Computed values

Zn$_{3}$CdMgTe$_{5}$ [Cm, #8]; r2SCAN meta-GGA; electron effective mass m* 0.13 m_0
BaNb2O6 [C2/m]; r2SCAN meta-GGA; electron effective mass m* 1.10 m_0
Fr3OI [P63/mmc]; r2SCAN meta-GGA; electron effective mass m* 0.27 m_0
MgBaO$_{2}$ [Pnma, #62]; HISS+SOC; electron effective mass m* 0.52 m_0
RhTeBr [C2/m, #12], freestanding sheet, 3 layers; rVV10; electron effective mass m* 0.35 m_0
Pb$_{4}$O$_{2}$SBr$_{2}$ [C2/m, #12]; HISS; electron effective mass m* 0.29 m_0
MgBa$_{2}$P$_{2}$ [Cmc2$_{1}$, #36]; r2SCAN meta-GGA; electron effective mass m* 0.47 m_0
Zn3CdGa2N2O4 [P1]; r2SCAN meta-GGA; electron effective mass m* 0.16 m_0
PbIn$_{2}$HgCl$_{4}$ [C2/m, #12]; r²SCAN+SOC (remark: doubtful); electron effective mass m* 0.46 m_0
TiHf$_{2}$SiC$_{4}$ [P3m1, #156]; optB88-vdW; electron effective mass m* 0.50 m_0
CoCu$_{2}$Br$_{4}$ [I-42m, #121]; DFT (PBEsol); electron effective mass m* 6.74 m_0
Zn$_{2}$Mg$_{2}$Se$_{3}$Te [Cm, #8]; r2SCAN meta-GGA; electron effective mass m* 0.18 m_0
PtNa$_{2}$S$_{2}$ [Immm, #71]; mTASK (remark: doubtful); electron effective mass m* 0.54 m_0
H$_{3}$OBr [R3m, #160], freestanding sheet, 3 layers; r²SCAN+rVV10; electron effective mass m* 0.46 m_0
In$_{4}$TeS$_{3}$ [Fmm2, #42]; r2SCAN meta-GGA (remark: doubtful: the gap is so narrow that the bands may be inverted); electron effective mass m* 0.39 m_0
GeSe (germanium selenide) [R-3m, #166], freestanding sheet, 4 layers; TPSS; electron effective mass m* 0.26 m_0
Hg$_{2}$CuBS$_{4}$ [I-4, #82]; DFT (PBEsol) (remark: doubtful: the gap is so narrow that the bands may be inverted); electron effective mass m* 0.07 m_0
N$_{2}$S$_{3}$Cl$_{2}$ (thiodithiazyl dichloride) [P2$_{1}$, #4]; HSE06+D3; electron effective mass m* 1.43 m_0
MoCs$_{2}$OBr$_{5}$ [I4mm, #107]; r2SCAN meta-GGA; electron effective mass m* 1.75 m_0
Hg4SrZn3O8 [R-3m]; HSE06 hybrid DFT; electron effective mass m* 0.41 m_0
In$_{2}$SeS [Pmn2$_{1}$, #31]; TASK; electron effective mass m* 0.23 m_0
BeZn3Se2S2 [Cmm2]; r2SCAN meta-GGA; electron effective mass m* 0.22 m_0
SnAl$_{2}$MgAs$_{4}$ [I-42m, #121]; r2SCAN meta-GGA; electron effective mass m* 0.35 m_0
Sr3CaCd4P6 [Cm]; r2SCAN meta-GGA; electron effective mass m* 0.26 m_0
CdAl4SbAs2PSe [Pm]; DFT (PBEsol) (remark: doubtful: two programs disagree under PBEsol); electron effective mass m* 0.21 m_0
LaH$_{2}$I [R-3m, #166], freestanding sheet, 1 layer; rVV10; electron effective mass m* 1.52 m_0
Li2TlI2Cl [I-42m]; HSE06 hybrid DFT; electron effective mass m* 0.49 m_0
BiMg$_{4}$Rb$_{4}$As$_{3}$ [I4mm, #107]; DFT (PBEsol); electron effective mass m* 0.11 m_0
Pb$_{4}$Ir$_{3}$CoNb$_{4}$ [P-43m, #215]; HSE06 hybrid DFT; electron effective mass m* 0.39 m_0
In2S3 [Pbam]; HSE06+D3(BJ); electron effective mass m* 0.20 m_0
AlScCu$_{2}$S$_{2}$Se$_{2}$ [C2, #5]; DFT (PBEsol) (remark: doubtful); electron effective mass m* 0.78 m_0
In$_{4}$AsP$_{3}$S$_{8}$Se$_{8}$ [C2, #5]; DFT (PBEsol); electron effective mass m* 0.96 m_0